{"formula": "one Ir atom on free-standing monolayer 1T-PtSe2 with two Se vacancies, one in each face and as close as they can be", "xc": "rev-vdW-DF2 on r2SCAN+rVV10 geometries", "remark": "the same calculation in r2SCAN+rVV10 missed its lab check; a lower state that displaces an atom of the sheet isn't counted", "energy change from an adatom on the pristine sheet to the most stable site [eV]": -1.90}